Computed values

compound	case	method	remark	¹¹⁵In isotropic hyperfine coupling constant [MHz]	¹¹⁵In hyperfine interaction along the principal axis of weakest coupling [MHz]	principal value of A(¹¹⁵In) with the second-largest magnitude [MHz]	largest-magnitude principal value of the ¹¹⁵In hyperfine tensor [MHz]
amorphous InGaZnO4	In atom (neighbours O at 2.13, 2.16, 2.17, 2.23, 2.26 and 2.36 Å; nearest metal Zn at 3.14 Å; 3.94 Å from the defect) at an O vacancy (charge +1; the missing O was bonded to 2 Ga and 1 Zn; nearest metals Ga at 1.7 Å, Ga at 1.8 Å, Zn at 2.0 Å, In at 3.7 Å and Zn at 3.8 Å)	HSE06 on r2SCAN geometries	not checked against measurements; a learned potential made the glass; this method's Ga and In couplings were 30 to 70% too small in two measured radicals; the isotropic part lacks core polarization; this form is never the stable one in HSE06	260	250	251	277